Computed values

TaNbVN3 in Amm2; PBEsol; bulk modulus 343 GPa